Calculated properties

Formula; Symmetry; Case; Theory; Remark; Result
HfO2 (hafnium oxide); Pca2_1, orthorhombic; C replacing O complexed with N replacing O (C_O–N_O), in its lowest form at each charge; HSE06; "the supercell may bias an open shell's anisotropy; not checked against measurements"; "ΔE^f (q = 0, hydrostatic, ΔV/V0 = -1.5%) 66 meV; ΔE^f (q = 0, hydrostatic, ΔV/V0 = +1.5%) -68 meV; ΔE_form (-2% biaxial strain, (001) plane, q = 0) 650 meV; ΔE_form (+2% biaxial strain, (001) plane, q = 0) -616 meV; formation energy relative to the unstrained crystal at -1% strain under [100] uniaxial stress, defect charge 0 128 meV; formation energy relative to the unstrained crystal at +1% strain under [100] uniaxial stress, defect charge 0 -128 meV"
wurtzite gallium nitride; P6_3mc, hexagonal; Fe replacing Ga complexed with the Li interstitial (Fe_Ga–Li_i), in its lowest form at each charge; HSE06; not checked against measurements; "ΔE^f (q = 0, hydrostatic, ΔV/V0 = -1.5%) 135 meV; ΔE^f (q = 0, hydrostatic, ΔV/V0 = +1.5%) -132 meV; ΔE_form (-2% biaxial strain, (001) plane, q = 0) 258 meV; ΔE_form (+2% biaxial strain, (001) plane, q = 0) -268 meV; formation enthalpy change of the defect in charge state 0 with uniaxial loading along [100] to -1% strain, preferred orientation 37 meV; formation enthalpy change of the defect in charge state 0 with uniaxial loading along [100] to +1% strain, preferred orientation -59 meV"
baddeleyite (zirconia); -; C replacing O complexed with Ga replacing Zr (C_O–Ga_Zr), in its lowest form at each charge; HSE06; "the supercell may bias an open shell's anisotropy; not checked against measurements"; "change in defect formation energy at -1.5% volumetric strain under hydrostatic deformation, charge state +2, Fermi level at the VBM 41 meV; change in defect formation energy at +1.5% volumetric strain under hydrostatic deformation, charge state +2, Fermi level at the VBM -87 meV; ΔE_form (-2% biaxial strain, (001) plane, q = +2, EF at VBM) 200 meV; ΔE_form (+2% biaxial strain, (001) plane, q = +2, EF at VBM) -338 meV; change in defect formation energy at -1% strain under uniaxial stress along [100], charge state +2, Fermi level at the VBM 64 meV; change in defect formation energy at +1% strain under uniaxial stress along [100], charge state +2, Fermi level at the VBM -79 meV"